DFT results

ordered Zr0.25Ti0.75O2 [Pm, monoclinic], +2.4% uniaxial strain along [010] / r²SCAN+rVV10 (remark: doubtful) / effective mass of electrons 4.00 m₀
Sc2GeSe4 [Fd-3m] / GGA-PBEsol / effective mass of electrons 0.56 m₀
AuNaO2 [Cmcm, orthorhombic], +3% uniaxial strain along [010] / AM05 / effective mass of electrons 0.76 m₀
SnPb2S3 [Amm2, orthorhombic] / r²SCAN / effective mass of electrons 0.26 m₀
Ag2SbAlTe4 [C2, monoclinic] / HSE / effective mass of electrons 0.53 m₀
Pb2BaTe2Se [Immm, orthorhombic], on the lattice of SrPb2Te2Se / GGA-PBEsol / effective mass of electrons 0.17 m₀
Mg6SSeTe4 [P3m1, trigonal], +1.12% shear strain between [0001] and [11-20] / mBEEF / effective mass of electrons 0.32 m₀
C6H14P4O4Te2 [P-1, triclinic], -1.2% biaxial strain in the (001) plane / HSE06+D3(BJ) / effective mass of electrons 0.79 m₀